Calculated properties

ωB97X-D3(BJ) gives the gas-phase oxidative addition Cu(hfac) + HCl → CuH(hfac)Cl (hfac: hexafluoroacetylacetonate) (remark: a species has a lower, rearranged form; a species is a high-lying triplet, not what would really form) a Cl-H distance (broken bond, in the product) of 2.84 Å, a Cl-H Mayer bond order (broken bond, in the product) of 0.05, a Cu-Cl distance (new bond in the product) of 2.10 Å, a Cu-Cl Mayer bond order (new bond in the product) of 1.10, a Cu-H distance (new bond in the product) of 1.91 Å and a Cu-H Mayer bond order (new bond in the product) of 0.29.

rev-vdW-DF2 predicts that interstitial N at the coincidence interface of B20 CoSi(001) with two sheets of graphene (1 solute atom/0.77 nm², supercell matching 4:15 surface cells, rotation θ = 15°, ε(graphene) = 0.8%, -3%) (remark: the same calculation in r2SCAN missed its lab check; an idealized interface, with no sites tried inside the graphene; the interface was relaxed in a higher electronic state) has a Rice-Wang change in the work of separation per solute atom (negative if embrittling) (solute on the CoSi fracture surface) of -0.04 eV.

r2SCAN + one-dimensional multiphonon theory with HSE06 coupling predicts that Ge on Cd's site in zinc-blende CdTe [F-43m] (net spin 0 μB at charge +2 and 1 μB at charge +1) (remark: from an extrapolated curve; other routes probably dominate; such values missed their lab check badly, and real capture can be far faster) has a direct multiphonon capture cross-section at 300 K (electron capture at charge +2) of 1.1e-16 cm².

r2SCAN on HSE06 geometries gives the complex formed by substitutional Zn on the Al site and substitutional Ga on the Al site (Zn_{Al}–Ga_{Al}) in α-aluminium oxide (charge 0, spin 1/2, about C1 symmetry, nucleus: Zn with 5 O at 1.91 to 2.16 Å, part of the defect, 2.26 Å from the atom with the most spin) (remark: HSE06, which gave the structure, may spread the hole too far; the isotropic part lacks core polarization) an isotropic ⁶⁷Zn hyperfine coupling a of -33.0 MHz and an axial ⁶⁷Zn hyperfine coupling b (A∥ = a + 2b) of 11.6 MHz.

harmonic transition-state theory on optB88-vdW//rev-vdW-DF2 predicts that the reaction BHI2* → BHI* + I* on Mo(110) (remark: the same calculation in rev-vdW-DF2 missed its lab check on barriers; no saddle, as the path falls straight to the products; further bonds break past the saddle) has a log10 of the forward rate constant in s⁻¹ (200 °C) of 11.8, a log10 of the forward rate constant in s⁻¹ (300 °C) of 11.9, a log10 of the forward rate constant in s⁻¹ (400 °C) of 12.0, a log10 of the backward rate constant in s⁻¹ (300 °C, per site at unit coverages) of -15.8 and a log10 of the reaction probability per collision from the gas (300 °C) of 0.0.

HSE06 ΔSCF on r2SCAN geometries predicts that an O atom (neighbours Zn at 1.87 Å (which has 4 O), Zn at 1.89 Å (4 O), In at 2.02 Å (6 O); 2.35 Å from the defect) at an O vacancy holding two H (charge 0; as two H on metals; the missing O was bonded to 2 In and 2 Zn; nearest metals Zn at 2.1 Å, Zn at 2.1 Å, In at 2.2 Å, In at 2.8 Å and Zn at 3.2 Å) in amorphous In-Zn-O with In:Zn = 1:5 (remark: not checked against measurements; a learned potential made the glass) has a core-level O 1s binding-energy shift (relative to its element's mean in the defect-free film) of -0.84 eV.

HSE06 on r2SCAN geometries gives an O atom (bonded to 3 Ga; 2.37 Å from the defect) at an O vacancy (charge +2; the missing O was bonded to 3 Ga; nearest metals Ga at 1.8 Å, Ga at 2.0 Å, Ga at 2.3 Å, Ga at 2.5 Å and Ga at 3.2 Å) in amorphous In-Ga oxide (In:Ga = 1:5) (remark: such values missed their lab check; a learned potential made the glass; includes a lasting rearrangement of the glass) a quadrupole coupling C_Q of ¹⁷O of 4.84 MHz.

r2SCAN + harmonic transition-state theory gives one fluorine atom introduced into the amorphous Al₆₀Ti₄₀ structure (averaged over cells, tunneling neglected) (remark: not checked against measurements; the chain of hops may not join up in DFT; for H in metallic glasses such barriers are mostly above the measured ones; a learned potential made the glass; may be off by several orders of magnitude) a log10 of the diffusivity in m²/s (25 °C) of -32.3, a log10 of the diffusivity in m²/s (100 °C) of -27.1 and a log10 of the diffusivity in m²/s (400 °C) of -17.8.

r2SCAN-D4/SMD//B3LYP-D4 with no outer waters gives the aqueous conversion of [Ce(C2H3O3)(H2O)7]²⁺ (dodecahedral, doublet, ligand bound by 1 carboxyl O, protonated at alcohol O) to [Ce(C2H3O3)(H2O)6]²⁺ (dodecahedral, doublet, ligand bound by 1 alcohol OH and 1 carboxyl O, protonated at coordinated alcohol O) (balanced by liquid water; ligand, in any protonation state: glycolate) (remark: not checked against measurements; Ce's f orbital was held fixed, which can move it by several kJ/mol) a standard Gibbs energy change at 25 °C of -0.9 kJ/mol.

transition-state theory with Eckart tunneling on ωB97M-V//ωB97X-D3(BJ) gives the homogeneous gas-phase protolytic reaction between HfCl₃F and HCl producing HfCl₄ and HF (remark: this method missed its lab check on rates) a log10 of the rate constant in cm³ molecule⁻¹ s⁻¹ (100 °C, high-pressure limit) of -16.9, a log10 of the rate constant in cm³ molecule⁻¹ s⁻¹ (200 °C, high-pressure limit) of -16.1, a log10 of the rate constant in cm³ molecule⁻¹ s⁻¹ (300 °C, high-pressure limit) of -15.6 and a log10 of the rate constant in cm³ molecule⁻¹ s⁻¹ (400 °C, high-pressure limit) of -15.2.

PBEsol on r2SCAN geometries gives substitutional Ta on the Al site (Ta_{Al}) in ScAl [#221] (remark: not checked against measurements) a solution energy (against bulk Ta and bulk Al) of 0.69 eV.

r2SCAN gives Si on Hf's site next to a vacancy of O in monoclinic HfO2 [P21/c] (on the O site with 3 Hf neighbours at a mean 2.08 Å, net spin 0 μB at charge -2 and 1 μB at charge -3, in a metastable form at charge -3) (remark: a lower electronic state was found; it has rearranged away from the named sites; one charge is never the lowest (negative U); such energies were too low in their lab check) a vertical photoionization energy (electron release from charge -3) of 1.00 eV.

optB88-vdW on rev-vdW-DF2 geometries predicts that an ordered monolayer of the phosphonic acid C12H27O3P (R-PO(OH)2 → RPO3* + H2, R = dodecyl) on clean Ir(111) (areal density 4.49 nm⁻², 2-molecule supercell) (remark: this kind of calculation missed its lab check; such changes were mostly too negative; noisy by about 0.05 eV) has a change in work function on coating of -1.77 eV.

r2SCAN on r2SCAN+rVV10 geometries gives an O atom (bonded to C, and to Ta of the surface; O-C 1.28 Å, O-surface Ta 2.11 Å; one of 2 alike) of intact adsorbed W(CO)6 on clean cubic TaN(100) in a distorted geometry (surface concentration Γ = 0.65 nm⁻²) (remark: the thin slab distorts; the surface is metastable, as it has a lower form; a lower magnetic state wasn't used) a Bader charge of O (ground state) of -1.19 e, a Bader charge of O (with the core hole, counting its charge) of -0.76 e and an adsorbate's gain of Bader electrons with the core hole (which overstates the charge transfer) of 0.86.

harmonic transition-state theory on RPBE//rev-vdW-DF2 predicts that the surface reaction O₂(ad) → 2 O(ad) on Ru(0001) with coadsorbed CH₃ (5.9 nm⁻²) (slab cell with a surface area of 1.02 nm²) (remark: any barrier to entering the layer is left out) has a log10 of the reaction probability per collision from the gas (300 °C, if the layer doesn't block it) of 0.0.

harmonic transition-state theory on optB88-vdW//rev-vdW-DF2 predicts that the reaction CH2CHCH2* → CH2CCH2* + H* on Si-terminated NiSi2(111) precovered with 15.6 Ni per nm² (1.15 nm² cell) (remark: the same calculation in rev-vdW-DF2 missed its lab check on clean surfaces' barriers) has a log10 of the forward rate constant in s⁻¹ (200 °C) of 1.8, a log10 of the forward rate constant in s⁻¹ (300 °C) of 3.7, a log10 of the forward rate constant in s⁻¹ (400 °C) of 5.1 and a log10 of the backward rate constant in s⁻¹ (300 °C, per site at unit coverages) of 11.1.

HSE06 on r2SCAN geometries gives an O atom (bonded to 2 Ga and 1 Zn at 1.82 to 2.02 Å) in amorphous oxide with a metal composition of In:Ga:Zn = 1:4:1 (defect-free, melt-quenched sample 6) (remark: such values missed their lab check; a learned potential made the glass) a quadrupole coupling C_Q of ¹⁷O of 5.09 MHz.

PBEsol on r2SCAN geometries predicts that Ca diffusing by the vacancy mechanism in trimolybdenum silicide [#223] (substitutional on the Mo site, paired with V_Mo) (remark: the same calculation in r2SCAN missed its lab check) has an activation energy of diffusion at a fixed vacancy concentration of 2.66 eV.

HSE06 on r2SCAN geometries gives an O atom (bonded to 3 Ga at 1.82 to 1.92 Å) in amorphous Ga-Zn oxide (Ga:Zn = 2:1) (defect-free, quenched sample 3) (remark: such values missed their lab check; a learned potential made the glass) a quadrupole coupling C_Q of ¹⁷O of 5.81 MHz.

transition-state theory on r2SCAN+rVV10 predicts that one H2O molecule in non-crystalline GeO₂ (remark: not checked against measurements; a learned potential made the glass; uncertain by an order of magnitude or more; a real film may be far more permeable; in some cells what the saddle joins is unconfirmed, or one of the path's saddles is unconfirmed, so the barrier may be too low, or a lower path may be missing, or the gas only turns or shifts at the saddle) has a log10 of the permeability in mol/(m s Pa) (dilute gas, 200 °C, median over 5 cells) of -14.1 and a log10 of the permeability in mol/(m s Pa) (dilute gas, 400 °C, median over 5 cells) of -14.4.

ωB97M-V//ωB97X-D3(BJ) gives the gas-phase dissociative electron attachment e⁻ + Cr(CO)5(PF3) → Cr(CO)4(PF3)⁻ + CO (remark: not checked against measurements) a thermochemical threshold energy at 0 K of -0.45 eV.

G0W0@ωB97X-D3(BJ)//ωB97X-D3(BJ) gives gaseous AlMe(CF3) (name: methyl(trifluoromethyl)aluminium) (remark: not checked against measurements) a binding energy of occupied level 1 (counted from the highest, with levels of like energy grouped) of 8.5 eV, a binding energy of occupied level 2 (counted from the highest, with levels of like energy grouped) of 10.8 eV, a binding energy of occupied level 3 (counted from the highest, with levels of like energy grouped) of 11.3 eV, a binding energy of occupied level 4 (counted from the highest, with levels of like energy grouped) of 13.0 eV, a binding energy of occupied level 5 (counted from the highest, with levels of like energy grouped) of 13.6 eV and a binding energy of occupied level 6 (counted from the highest, with levels of like energy grouped) of 14.5 eV.

LAK with a full core hole on r2SCAN geometries predicts that an O atom (neighbours Ga at 1.86 Å (which has 4 O), Ga at 1.86 Å (4 O), Ga at 1.97 Å (4 O); 2.4 Å from the defect) at an O vacancy (charge 0; the missing O was bonded to 3 Ga; nearest metals Ga at 1.4 Å, Ga at 1.6 Å, Ga at 2.0 Å, Ga at 2.8 Å and Zn at 3.1 Å) in amorphous Ga-Zn-O with Ga:Zn = 5:1 (remark: such values missed their lab check; a learned potential made the glass) has a shift of the onset of the O K-edge absorption (relative to the same atom without the defect) of -0.20 eV and a shift of the centroid of the O K-edge absorption (relative to the same atom without the defect) of -0.12 eV.

r2SCAN predicts that an O atom (bonded to 1 Ga and 3 Zn at 1.88 to 2.15 Å) (the lower in coupling of 2 such) in amorphous Ga-Zn oxide (Ga:Zn = 1:2) (defect-free, quenched sample 3) (remark: such values missed their lab check; a learned potential made the glass) has a quadrupole coupling C_Q of ¹⁷O of -2.66 MHz and a field-gradient asymmetry η of 0.35.

ωB97X-D3(BJ) gives the reactant complex of the gas-phase abstraction Cu(P(CH3)3)(acac) + H → Cu(P(CH2)(CH3)2)(acac) + H2 (doublet; acac: acetylacetonate) a C-H distance (bond that the reaction breaks) of 1.10 Å, a C-H Mayer bond order (bond that the reaction breaks) of 0.94, a H-H distance (bond that the reaction forms) of 2.78 Å and a H-H Mayer bond order (bond that the reaction forms) of 0.00.

HISS + one-dimensional multiphonon theory with HSE06 coupling gives substitutional La on the Ca site (La_{Ca}) in cubic calcium fluoride (total magnetic moment 0 μB for q = -1 and 1 μB for q = -2) (remark: a lower electronic state was found; such values missed their lab check badly, and real capture can be far faster) a direct multiphonon capture cross-section at 300 K (electron capture at charge -1) of 1.3e-23 cm².

r2SCAN gives the complex formed by F at an interstitial site and substitutional P on the N site (Fᵢ–P_{N}) in wurtzite gallium(III) nitride [#186] (charge +3, C1 symmetry, local vibrational mode: the 5th highest of 5, in a phonon gap) (remark: its lab check passed, but had no case like this; the structure may be metastable in r2SCAN) a harmonic wavenumber of 365 cm-1.

HISS gives V_O + 2 F near the m-HfO₂(001)/a-SiO₂ interface (d = 0.5 Å from interface 2 into m-HfO₂) (remark: one site in one model; shallow levels aren't counted; includes a wider rearrangement of the stack) a stable charge across the gap of monoclinic HfO2 of 0.00 e.

r2SCAN+rVV10 predicts that the etch step (*Ge)SiH(OH)2 → *GeH + Si(OH)2(g) (Si(OH)2 leaving) on Ge(111), with one H on each top Ge atom (1.25 nm² cell) (remark: the group first parts from its back bond) has a zero-point correction to the activation barrier of -0.12 eV.

r2SCAN predicts that a Zn atom (bonded to 4 O; 3.64 Å from the defect) (the lower in shift of 2 such) at interstitial H (charge -1; as a hydroxyl; nearest metals Ga at 2.4 Å, Ga at 2.6 Å, Ga at 2.6 Å, Zn at 2.7 Å and Zn at 2.8 Å) in amorphous In-Ga-Zn oxide (In:Ga:Zn = 1:1:4) (remark: not checked against measurements; a learned potential made the glass; it may ionize in a larger cell; metals trap two of the electrons, and in HSE06 such forms are almost never as stable as charge +1; includes a lasting rearrangement of the glass; without the cell's charged background, about 0.2 eV higher per unit of positive charge; with the core hole its sign may differ) has an initial-state Zn 1s binding-energy shift (relative to its element's mean in the defect-free film) of -0.14 eV and an initial-state Zn 1s binding-energy shift (relative to the same atom without the defect) of -0.19 eV.

r2SCAN gives the recoil ejection of In from the surface of pristine (110) facet of In₀.₅Ga₀.₅As (In recoil at polar 25° from the outward normal, random open azimuth, In 0.71 Å below the topmost atom with 3 bonds to surface As atoms, 1.46 nm² slab cell, 0 K) a mean length of its In-As bonds to the surface (before the kick) of 2.60 Å, a Bader charge of the kicked In (before the kick) of 0.72 e and a mean Bader charge of the As bonded to it (before the kick) of -0.68 e.

transition-state theory on PBEsol with r2SCAN+rVV10's prefactor predicts that one adsorbed Au atom on a (111)-oriented Ag substrate compressed by 1.5% along both in-plane directions (remark: not checked against measurements; only a scale, as the barrier is under 3 kT) has a rate per path of hopping in the easiest direction (100 °C) of 9.8e+10 s⁻¹, a rate per path of hopping in the easiest direction (250 °C) of 2e+11 s⁻¹ and a rate per path of hopping in the easiest direction (400 °C) of 2.9e+11 s⁻¹.